Simulation summary

HSE06+D3(BJ) run on TeSe2 [P-3m1] finished: energy difference ΔE with respect to the P41212 phase = -114.5 meV/atom
DFT (PBEsol) run on α-quartz SiO2 [P3221] finished: energy difference ΔE with respect to the P41212 phase = 1.50 meV/atom